Relaxed structures from a DFT study of a P vacancy near the interface of Al2O3 on In-terminated InP(001)

They can include metastable forms and reference structures, such as a clean host or a free molecule. Learned potentials proposed many of the starting structures, and made any amorphous part.

A periodic cell (Al58H2In56O98P47, charge +3), relaxed in r2SCAN:
261
Lattice="11.8136 0 0 0 11.8136 0 0.3338 0.4991 31.6408" pbc="T T T"
H 4.259 1.406 0.026
O 0.008 4.295 0.02
In 11.533 6.307 0.061
O 7.375 10.563 0.053
In 0.153 11.551 0.28
In 5.715 0.019 0.386
In 2.919 2.609 0.352
In 8.581 8.964 0.537
In 2.87 8.984 0.935
P 4.382 4.495 1.347
P 7.376 1.634 1.554
P 1.341 1.387 1.848
P 1.296 7.297 1.809
P 7.146 7.284 1.761
P 10.309 10.379 1.764
P 4.447 10.469 2.09
In 5.836 3.124 3.008
In 8.82 0.121 3.084
In 2.999 5.871 3.092
In 11.762 8.959 3.28
In 5.867 8.865 3.405
In 2.895 0.093 3.458
In 0.177 2.765 3.546
In 8.521 6.26 3.566
P 10.197 1.532 4.733
P 4.487 1.655 4.656
P 7.283 4.433 4.699
P 1.519 4.52 4.686
P 4.322 7.364 4.717
P 7.428 10.437 4.657
P 10.336 7.468 4.76
P 1.409 10.377 4.801
In 5.923 0.102 6.154
In 3.007 3.042 6.229
In 5.855 5.976 6.241
In 11.828 5.967 6.233
In 2.92 8.906 6.247
In 8.851 9.012 6.246
In 8.806 3.049 6.263
In 11.76 11.891 6.259
P 1.48 1.577 7.638
P 7.367 7.489 7.637
P 4.432 10.438 7.609
P 7.355 1.552 7.689
P 4.423 4.515 7.716
P 10.331 4.515 7.659
P 1.45 7.455 7.702
P 10.318 10.434 7.73
In 8.885 6.047 9.144
In 5.902 8.988 9.142
In 2.972 11.914 9.141
In 5.921 3.053 9.204
In 11.83 3.05 9.164
In 2.955 6.009 9.191
In 11.806 8.949 9.207
In 8.857 11.938 9.21
P 4.426 1.582 10.628
P 10.368 1.594 10.635
P 1.466 4.55 10.626
P 7.433 4.562 10.594
P 4.456 7.486 10.603
P 7.376 10.444 10.62
P 1.48 10.459 10.604
P 10.341 7.478 10.666
In 2.957 3.091 12.099
In 8.926 3.128 12.11
In 5.995 6.059 12.094
In 2.944 8.95 12.057
In 8.855 8.989 12.127
In 11.843 11.927 12.143
In 5.962 11.972 12.12
In 11.842 6.009 12.174
P 4.518 4.55 13.505
P 4.445 10.426 13.455
P 1.473 1.665 13.58
P 7.456 1.667 13.551
P 1.488 7.543 13.609
P 7.43 7.506 13.628
P 10.303 10.486 13.572
P 10.379 4.547 13.66
In 3.107 6.079 14.944
In 3.013 11.935 14.889
In 5.965 9.104 15.005
In 8.954 0.267 15.104
In 5.97 3.115 15.057
In 11.648 8.913 15.078
In 11.715 2.967 15.2
In 8.961 6.074 15.166
P 1.805 4.38 16.345
P 1.357 10.614 16.298
P 4.732 1.286 16.375
P 4.556 7.542 16.512
P 7.315 10.689 16.462
P 7.463 4.511 16.613
P 10.507 7.372 16.735
P 10.505 1.407 16.776
In 2.899 9.108 17.534
In 3.171 2.658 17.647
In 8.882 9.073 17.552
In 6.411 6.412 17.898
In 8.943 2.898 18.099
In 1.531 5.739 18.335
O 1.438 7.785 18.374
In 6.126 12.101 18.426
In 0.935 11.792 18.525
O 7.314 8.095 18.617
O 1.58 1.946 18.861
O 4.427 3.362 19.143
O 7.764 1.41 19.16
O 2.648 10.444 19.16
H 9.587 3.981 19.284
O 8.557 10.269 19.38
O 3.307 6.005 19.644
O 4.385 0.765 19.753
O 5.583 10.25 19.781
O 0.751 4.63 19.938
O 6.023 5.907 19.939
Al 0.832 8.399 19.864
Al 7.095 9.315 19.886
O 11.141 9.276 19.947
Al 4.605 4.856 19.968
O 11.593 11.698 20.238
Al 1.138 2.913 20.262
Al 10.009 10.739 20.322
Al 3.959 10.936 20.263
Al 4.399 2.287 20.748
O 11.829 7.145 20.879
Al 7.947 1.494 20.951
O 11.418 2.511 21.037
O 2.278 8.43 20.961
Al 3.092 6.906 21.135
O 6.249 2.265 21.157
O 2.61 2.986 21.248
O 9.521 0.555 21.32
Al 0.46 5.566 21.396
O 7.129 8.319 21.411
Al 6.202 6.781 21.499
O 4.751 4.112 21.574
Al 10.82 8.501 21.631
O 8.521 3.146 21.71
O 9.49 9.767 21.749
Al 11.367 0.827 21.783
O 3.162 10.759 21.928
Al 10.247 3.335 22.121
Al 6.723 3.76 22.123
O 2.138 5.735 22.121
O 4.541 6.997 22.099
O 7.3 12.055 22.187
O 10.893 4.994 22.344
O 4.267 1.257 22.37
O 6.939 5.539 22.544
Al 2.141 9.376 22.499
O 1.213 0.993 22.57
Al 3.081 4.144 22.581
O 0.32 9.247 22.635
O 9.746 7.511 22.673
Al 8.355 8.72 22.745
Al 5.943 1.184 22.824
Al 2.834 0.401 23.007
Al 8.936 11.596 23.02
O 10.815 11.626 23.273
O 10.931 2.49 23.519
O 6.502 2.798 23.598
Al 10.24 6.114 23.6
O 1.587 3.837 23.744
O 2.853 8.213 23.689
Al 0.979 2.162 23.934
O 4.138 4.851 23.856
Al 3.783 6.664 23.908
O 8.472 10.111 23.951
Al 11.804 10.397 23.971
O 7.542 7.827 24.114
O 8.792 1.189 24.231
Al 7.276 6.103 24.225
O 1.819 10.481 24.193
O 2.765 1.365 24.544
O 8.958 5.289 24.457
O 11.703 6.491 24.543
O 6.079 0.581 24.628
Al 7.293 1.855 24.832
Al 1.147 5.215 24.825
O 5.261 6.916 24.858
Al 10.262 1.752 25.122
Al 2.412 9.085 25.168
O 2.58 6.086 25.326
O 12.041 1.518 25.404
Al 5.049 4.778 25.36
O 6.801 4.898 25.436
Al 8.152 9.08 25.357
O 11.005 9.692 25.378
O 6.34 9.728 25.675
O 9.46 7.724 25.774
Al 11.386 7.896 25.839
Al 8.515 4.219 25.896
Al 3.678 1.608 26.025
Al 5.426 8.269 26.002
O 4.614 3.168 26.135
O 10.193 3.404 26.075
Al 6.014 11.406 26.084
O 7.796 2.603 26.31
O 1.266 8.465 26.341
O 3.751 8.872 26.286
O 1.026 4.44 26.44
O 9.727 0.574 26.616
O 4.528 12.043 26.808
Al 10.297 10.603 26.851
Al 0.791 1.082 26.957
Al 2.631 5.279 27.045
O 4.507 5.558 26.988
O 8.619 9.826 26.964
O 11.158 6.624 27.158
Al 9.406 6.713 27.195
O 0.287 11.285 27.204
O 2.379 1.674 27.287
Al 11.468 3.69 27.282
O 6.596 7.656 27.289
O 8.665 5.149 27.43
O 6.875 12.203 27.459
Al 8.367 1.361 27.645
Al 2.671 8.266 27.704
Al 4.785 3.879 27.853
O 11.61 2.07 28.079
O 2.027 6.601 28.063
O 3.051 4.029 28.293
Al 5.535 6.539 28.273
Al 7.833 8.869 28.297
O 10.89 9.46 28.316
Al 5.284 0.684 28.538
Al 0.378 6.263 28.499
O 4.254 7.846 28.537
O 6.117 4.845 28.635
O 4.819 2.376 28.726
O 8.948 7.49 28.666
Al 0.501 10.376 28.658
O 2.116 9.678 28.801
Al 2.985 2.239 28.896
O 8.346 2.816 28.875
Al 7.817 4.496 28.853
O 11.713 4.568 28.868
O 6.502 9.825 29.028
O 9.09 12.27 29.199
Al 10.742 1.104 29.325
O 3.571 12.219 29.367
Al 10.184 8.392 29.633
O 11.781 7.402 29.71
Al 5.292 8.725 29.674
O 8.809 9.612 29.869
Al 7.742 11.105 29.895
O 11.882 11.67 29.855
O 6.345 0.473 29.968
O 6.114 7.184 29.996
Al 3.023 10.71 29.977
O 1.911 2.715 30.307
Al 0.326 3.635 30.371
O 10.825 2.359 30.633
O 8.086 4.817 30.603
O 4.237 9.62 30.702
In 8.724 2.782 30.977
O 10.168 7.986 31.426
O 2.069 10.825 31.453
In 6.71 6.06 31.615

A periodic cell (Al58H2In56O98P47, charge +3), relaxed in r2SCAN:
261
Lattice="11.8136 0 0 0 11.8136 0 0.3338 0.4991 31.6408" pbc="T T T"
H 4.268 1.403 0.025
O 0.017 4.277 0.023
In 11.534 6.29 0.059
O 7.377 10.55 0.053
In 2.925 2.604 0.346
In 0.158 11.55 0.276
In 5.716 0.007 0.381
In 8.589 8.955 0.532
In 2.877 8.978 0.944
P 4.389 4.492 1.345
P 7.377 1.625 1.55
P 1.347 1.387 1.847
P 1.296 7.291 1.808
P 7.153 7.28 1.764
P 10.313 10.376 1.76
P 4.452 10.467 2.095
In 5.843 3.122 3.003
In 8.825 0.119 3.078
In 3.006 5.87 3.087
In 11.767 8.96 3.276
In 5.877 8.865 3.403
In 2.9 0.097 3.456
In 0.184 2.77 3.539
In 8.527 6.264 3.569
P 10.2 1.54 4.725
P 4.49 1.659 4.656
P 7.286 4.436 4.697
P 1.522 4.526 4.685
P 4.326 7.369 4.714
P 7.433 10.442 4.658
P 10.341 7.475 4.763
P 1.411 10.382 4.799
In 5.928 0.109 6.15
In 3.012 3.051 6.225
In 5.859 5.983 6.236
In 11.834 5.976 6.232
In 2.926 8.915 6.241
In 8.857 9.02 6.245
In 8.812 3.056 6.257
In 11.763 11.902 6.251
P 1.481 1.589 7.636
P 7.369 7.498 7.635
P 4.435 10.448 7.609
P 7.358 1.563 7.685
P 4.425 4.528 7.714
P 10.332 4.526 7.657
P 1.455 7.47 7.699
P 10.321 10.449 7.726
In 8.886 6.058 9.14
In 5.907 8.999 9.14
In 2.974 11.927 9.135
In 5.926 3.067 9.196
In 11.835 3.067 9.159
In 2.96 6.027 9.187
In 11.813 8.97 9.199
In 8.859 11.951 9.205
P 4.428 1.601 10.62
P 10.367 1.612 10.63
P 1.464 4.575 10.621
P 7.432 4.577 10.595
P 4.459 7.502 10.605
P 1.481 10.48 10.605
P 7.38 10.459 10.619
P 10.344 7.498 10.653
In 2.965 3.12 12.084
In 8.927 3.143 12.104
In 5.994 6.073 12.099
In 2.947 8.971 12.053
In 8.863 9.002 12.118
In 5.961 11.991 12.11
In 11.843 11.955 12.139
In 11.843 6.043 12.166
P 7.452 1.687 13.549
P 4.512 4.567 13.512
P 4.445 10.452 13.451
P 1.476 1.701 13.566
P 10.37 4.583 13.647
P 7.441 7.521 13.621
P 1.49 7.57 13.607
P 10.32 10.494 13.569
In 3.093 6.099 14.948
In 3.016 11.975 14.873
In 5.979 9.125 14.985
In 5.957 3.123 15.062
In 11.681 8.951 15.1
In 8.917 12.044 15.068
In 11.775 3.072 15.168
In 8.969 6.106 15.176
P 1.363 10.692 16.31
P 4.71 1.315 16.391
P 1.783 4.466 16.401
P 4.558 7.578 16.472
P 7.304 10.697 16.475
P 7.438 4.543 16.607
P 10.409 1.551 16.696
P 10.525 7.394 16.743
In 2.907 9.146 17.487
In 3.134 2.695 17.648
In 8.868 9.064 17.556
In 6.356 6.426 17.903
In 8.843 2.956 18.145
In 0.418 0.337 18.213
In 1.415 5.841 18.4
O 1.473 7.86 18.357
In 6.064 12.093 18.458
O 7.288 8.097 18.602
O 1.497 2.031 18.811
O 4.422 3.324 19.15
O 7.742 1.395 19.157
H 9.58 3.993 19.309
O 2.504 10.168 19.297
O 8.55 10.253 19.373
O 4.278 0.699 19.747
O 3.282 5.978 19.659
Al 1.121 8.763 19.817
O 5.541 10.231 19.764
O 5.998 5.888 19.935
Al 7.072 9.307 19.884
O 11.263 9.355 19.941
O 0.714 4.645 19.955
Al 4.58 4.828 19.974
O 11.51 11.797 20.118
Al 1.112 2.941 20.267
Al 10.022 10.713 20.304
Al 3.859 10.853 20.262
Al 4.362 2.243 20.745
O 11.959 7.2 20.809
Al 7.933 1.469 20.959
O 11.397 2.517 21.046
O 6.226 2.225 21.143
O 2.377 8.412 21.077
O 2.594 2.975 21.237
Al 3.093 6.861 21.166
O 9.498 0.533 21.334
Al 0.459 5.623 21.392
O 7.136 8.297 21.395
Al 6.201 6.76 21.501
O 4.744 4.084 21.578
Al 10.921 8.476 21.556
Al 11.35 0.821 21.746
O 8.505 3.127 21.703
O 9.536 9.711 21.699
O 3.152 10.753 21.966
Al 10.234 3.346 22.132
Al 6.695 3.734 22.112
O 4.55 6.95 22.127
O 2.138 5.705 22.155
O 7.285 12.032 22.191
O 10.902 5.001 22.337
O 4.249 1.259 22.373
O 6.942 5.509 22.533
O 1.195 0.984 22.559
Al 3.075 4.118 22.594
O 9.815 7.495 22.634
O 0.358 9.243 22.64
Al 2.18 9.352 22.58
Al 8.416 8.683 22.704
Al 5.926 1.159 22.823
Al 2.82 0.402 23.007
Al 8.936 11.589 23.019
O 10.82 11.609 23.248
O 10.912 2.501 23.535
O 6.493 2.771 23.588
Al 10.256 6.113 23.602
O 1.592 3.806 23.761
O 2.894 8.203 23.764
Al 0.952 2.147 23.928
O 4.146 4.82 23.869
Al 3.801 6.639 23.926
O 8.502 10.08 23.916
Al 11.806 10.382 23.965
O 7.581 7.796 24.077
O 8.788 1.164 24.239
Al 7.286 6.079 24.211
O 1.821 10.461 24.238
O 2.757 1.342 24.548
O 8.973 5.271 24.451
O 6.07 0.562 24.629
O 11.719 6.476 24.555
Al 7.286 1.837 24.828
Al 1.157 5.193 24.831
O 5.287 6.894 24.866
Al 10.254 1.74 25.131
Al 2.424 9.081 25.224
O 2.592 6.054 25.342
Al 8.169 9.057 25.325
O 12.031 1.488 25.4
Al 5.061 4.745 25.367
O 6.812 4.871 25.424
O 11.014 9.674 25.378
O 6.351 9.702 25.654
O 9.471 7.703 25.766
Al 11.399 7.878 25.844
Al 8.521 4.202 25.892
Al 3.68 1.582 26.022
Al 5.433 8.25 26.006
O 4.626 3.139 26.143
O 10.193 3.385 26.09
Al 6.018 11.379 26.08
O 7.799 2.583 26.305
O 3.767 8.853 26.338
O 1.028 4.419 26.449
O 1.273 8.446 26.38
O 9.729 0.555 26.623
Al 10.301 10.581 26.849
O 4.531 12.015 26.808
Al 0.796 1.061 26.95
O 8.62 9.802 26.947
O 4.519 5.532 26.996
Al 2.637 5.253 27.052
O 11.161 6.604 27.162
Al 9.41 6.696 27.189
O 0.293 11.265 27.208
O 2.383 1.651 27.285
Al 11.471 3.67 27.289
O 6.588 7.642 27.301
O 8.661 5.136 27.427
O 6.878 12.18 27.456
Al 8.368 1.344 27.643
Al 2.678 8.233 27.741
Al 4.792 3.855 27.86
O 11.618 2.048 28.08
O 2.033 6.568 28.081
O 3.057 4.003 28.298
Al 5.537 6.518 28.288
Al 7.829 8.851 28.284
O 10.889 9.444 28.317
Al 5.287 0.66 28.534
Al 0.378 6.24 28.502
O 4.25 7.805 28.584
O 4.825 2.352 28.73
O 6.12 4.825 28.653
O 8.948 7.477 28.659
Al 0.505 10.352 28.66
O 2.117 9.653 28.825
Al 2.989 2.214 28.895
O 8.349 2.801 28.871
Al 7.824 4.482 28.854
O 11.71 4.547 28.876
O 6.503 9.809 29.026
O 9.09 12.257 29.205
Al 10.748 1.081 29.322
O 3.574 12.199 29.366
Al 10.182 8.374 29.629
O 11.78 7.384 29.71
Al 5.302 8.707 29.689
O 8.811 9.597 29.869
Al 7.744 11.088 29.893
O 11.885 11.647 29.859
O 6.143 7.173 30.006
Al 3.028 10.694 29.987
O 6.348 12.268 29.966
O 1.915 2.693 30.31
Al 0.331 3.614 30.375
O 10.833 2.334 30.636
O 8.102 4.8 30.605
O 4.248 9.612 30.714
In 8.73 2.758 30.969
O 10.168 7.968 31.426
O 2.082 10.826 31.466
In 6.73 6.045 31.618

A periodic cell (Al58H2In56O98P47, net moment 1 μB), relaxed in r2SCAN:
261
Lattice="11.8136 0 0 0 11.8136 0 0.3338 0.4991 31.6408" pbc="T T T"
O 7.563 10.554 0.042
In 0.452 0.12 0.131
In 6.474 5.711 0.068
In 2.594 3.331 0.321
In 11.284 6.243 0.258
In 5.901 11.718 0.478
In 8.862 9.168 0.839
In 2.893 9.057 1.037
P 4.477 4.741 1.524
P 7.375 1.689 1.604
P 1.335 7.344 1.82
P 10.586 10.721 1.811
P 1.345 1.788 1.901
P 7.541 7.266 1.85
P 4.495 10.555 2.164
In 9.441 5.715 2.992
In 5.926 3.302 3.093
In 8.984 0.284 3.174
In 3.047 6.056 3.229
In 11.565 3.383 3.267
In 6.077 8.845 3.331
In 0.043 9.062 3.284
In 2.892 0.376 3.391
P 7.547 4.641 4.578
P 7.521 10.524 4.636
P 4.572 1.768 4.685
P 1.559 4.588 4.705
P 10.399 7.507 4.672
P 10.345 1.703 4.786
P 4.465 7.528 4.767
P 1.54 10.527 4.769
In 6.012 0.187 6.12
In 6.052 6.05 6.126
In 8.958 9.025 6.141
In 11.848 0.194 6.202
In 3.048 3.163 6.199
In 8.846 3.165 6.204
In 0.119 6.123 6.169
In 3.034 9.069 6.227
P 10.406 4.639 7.636
P 7.458 7.582 7.637
P 1.551 1.676 7.656
P 7.429 1.651 7.688
P 4.541 4.635 7.659
P 1.56 7.589 7.695
P 10.393 10.506 7.671
P 4.529 10.562 7.654
In 3.028 0.208 9.134
In 8.934 0.186 9.142
In 11.877 3.163 9.119
In 3.056 6.105 9.129
In 8.953 6.122 9.115
In 5.988 9.059 9.123
In 5.974 3.151 9.154
In 11.877 9.056 9.152
P 4.487 1.691 10.632
P 10.42 1.672 10.618
P 1.536 4.659 10.603
P 7.469 4.654 10.606
P 4.525 7.572 10.622
P 10.413 7.576 10.641
P 7.455 10.528 10.626
P 1.53 10.555 10.618
In 2.991 9.034 12.04
In 6.004 0.234 12.082
In 11.876 0.203 12.133
In 2.999 3.187 12.071
In 8.957 3.188 12.067
In 6.015 6.118 12.119
In 11.888 6.108 12.13
In 8.926 9.049 12.099
P 4.482 10.518 13.462
P 7.479 1.745 13.551
P 1.514 1.759 13.578
P 4.498 4.634 13.566
P 10.417 4.619 13.622
P 1.535 7.617 13.611
P 7.511 7.562 13.636
P 10.363 10.53 13.603
In 3.047 12.039 14.888
In 3.022 6.1 15.031
In 6.005 9.15 14.956
In 8.931 0.276 15.051
In 5.958 3.156 15.053
In 11.782 9.011 15.103
In 11.854 3.167 15.165
In 8.968 6.052 15.157
P 4.641 1.458 16.443
P 4.618 7.573 16.437
P 1.422 10.727 16.36
P 7.292 10.753 16.461
P 7.437 4.557 16.632
P 1.578 4.683 16.58
P 10.411 1.627 16.657
P 10.499 7.435 16.734
In 2.976 9.108 17.444
In 8.826 9.11 17.542
In 3.047 2.918 17.651
In 6.333 6.423 17.951
In 0.337 0.414 18.176
In 8.842 2.971 18.16
In 6.035 0.342 18.445
In 0.475 6.151 18.431
O 1.492 7.941 18.36
O 7.3 8.099 18.606
O 1.499 2.022 18.789
O 7.755 1.399 19.154
O 4.427 3.305 19.158
H 9.608 4.033 19.293
O 2.647 10.154 19.3
O 8.597 10.241 19.363
O 3.35 5.981 19.661
Al 1.284 8.995 19.736
O 4.302 0.678 19.769
O 5.602 10.235 19.803
O 0.672 4.6 19.908
Al 7.113 9.294 19.911
Al 4.573 4.816 19.99
O 6.049 5.82 19.965
O 11.386 9.345 19.977
O 11.512 11.791 20.108
Al 1.091 2.919 20.237
Al 10.068 10.664 20.322
Al 3.947 10.841 20.315
O 11.707 6.96 20.637
Al 4.346 2.228 20.747
Al 7.923 1.422 20.962
O 11.381 2.474 21.02
O 6.215 2.178 21.142
Al 3.049 6.808 21.127
O 2.242 8.334 21.09
O 2.564 2.933 21.228
O 9.488 0.461 21.342
Al 0.408 5.504 21.391
O 7.122 8.241 21.39
Al 6.162 6.719 21.526
Al 10.93 8.348 21.495
O 4.721 4.022 21.587
O 9.539 9.564 21.621
O 8.494 3.068 21.703
Al 11.337 0.798 21.789
O 3.151 10.661 21.986
Al 10.22 3.266 22.14
Al 6.658 3.681 22.126
O 2.076 5.657 22.133
O 4.5 6.921 22.132
O 7.263 11.966 22.164
O 4.233 1.188 22.366
O 10.884 4.898 22.397
O 1.196 0.908 22.558
Al 3.03 4.076 22.588
O 6.884 5.45 22.551
O 9.813 7.397 22.634
Al 2.133 9.268 22.61
Al 8.427 8.584 22.683
O 0.313 9.079 22.662
Al 5.911 1.09 22.825
Al 8.906 11.531 23.022
Al 2.813 12.14 23.014
O 10.799 11.487 23.224
O 10.913 2.325 23.476
O 6.471 2.694 23.589
Al 10.207 6.032 23.641
O 1.56 3.73 23.754
O 2.855 8.129 23.785
O 4.1 4.768 23.866
Al 3.762 6.577 23.943
O 8.49 9.993 23.868
Al 0.97 2.05 23.955
O 7.553 7.717 24.044
Al 11.743 10.241 23.962
O 8.759 1.111 24.202
Al 7.205 6.014 24.237
O 1.758 10.358 24.231
O 8.893 5.189 24.442
O 6.077 0.465 24.611
O 2.733 1.256 24.558
O 11.678 6.38 24.582
Al 7.26 1.759 24.834
Al 1.126 5.109 24.85
O 5.249 6.832 24.877
Al 10.225 1.638 25.127
Al 2.371 8.997 25.252
Al 8.131 8.97 25.297
O 12.008 1.421 25.415
Al 4.972 4.668 25.404
O 6.731 4.788 25.432
O 2.55 5.974 25.37
O 10.963 9.566 25.383
O 6.305 9.61 25.615
O 9.42 7.592 25.76
Al 8.455 4.134 25.894
Al 11.349 7.777 25.882
O 10.139 3.312 26.01
Al 5.37 8.182 26.035
Al 3.629 1.481 26.074
O 4.53 3.065 26.143
Al 6 11.287 26.079
O 7.757 2.507 26.307
O 0.988 4.297 26.439
O 1.222 8.349 26.392
O 3.706 8.774 26.368
O 9.665 0.459 26.556
O 4.503 11.895 26.771
O 8.566 9.721 26.893
Al 10.252 10.492 26.854
Al 0.733 0.969 26.988
O 4.42 5.433 27.031
Al 2.55 5.145 27.126
Al 11.394 3.564 27.241
O 11.105 6.512 27.184
Al 9.352 6.632 27.228
O 12.051 11.165 27.215
O 2.335 1.519 27.321
O 6.501 7.548 27.297
O 8.608 5.059 27.421
O 6.856 12.097 27.457
Al 8.339 1.284 27.653
Al 2.588 8.134 27.779
Al 4.712 3.747 27.9
O 11.469 1.946 28.024
O 1.903 6.473 28.131
Al 5.47 6.431 28.32
Al 7.728 8.82 28.275
O 10.866 9.329 28.302
O 2.978 3.876 28.377
Al 5.288 0.503 28.56
O 4.794 2.19 28.637
O 6.053 4.734 28.643
Al 12.065 6.111 28.582
O 4.152 7.689 28.606
O 8.847 7.42 28.664
Al 0.425 10.303 28.72
O 11.617 4.402 28.815
O 8.281 2.755 28.897
Al 7.762 4.44 28.874
O 2.029 9.554 28.873
O 6.315 9.771 28.917
Al 2.965 2.028 28.981
O 9.073 12.21 29.153
Al 10.702 1.044 29.377
O 3.611 12.034 29.352
Al 10.074 8.383 29.645
Al 5.22 8.631 29.679
O 8.659 9.562 29.681
O 11.406 7.043 29.828
Al 7.774 11.061 29.896
O 11.807 11.588 29.883
O 6.099 7.123 29.989
Al 3 10.578 30.018
O 6.348 12.198 30.029
O 1.586 2.167 30.139
Al 0.378 3.467 30.237
O 10.758 2.358 30.64
O 8.066 4.836 30.597
H 4.021 3.051 30.833
O 4.19 9.489 30.757
In 8.688 2.822 31.021
O 1.019 4.698 31.322
O 10.475 8.559 31.373
O 2.121 10.892 31.493
